When the elementary step CH3C(CH)OH* + * → CH3C(C)OH* + H* on Rh(211) is calculated with optB88-vdW//rev-vdW-DF2 (remark: not checked against measurements), the surface reaction energy ΔE, each adsorbate in its own cell is -0.15 eV.
When the reaction [C4H9O3P]H* + HfCp(NMe2)3 → [C4H9O3P]Hf(C5H5)(NMe2)2* + HNMe2 (HfCp(NMe2)3 = (cyclopentadienyl)tris(dimethylamido)hafnium) at a full inhibitor layer of butylphosphonic acid (bound by BuPO3H2 → PC4H10O3* + ½ H2; 5.7 per nm²), less one molecule per cell, on clean Ru(0001) (1.57 nm² cell) is calculated with rev-vdW-DF2//r2SCAN+rVV10 (remark: not checked against measurements; a spectator ligand has slipped on or left its metal; the reference layer relaxed to a lower form), the ΔEr for forming the adsorbed products from the non-interacting reactants is 1.86 eV.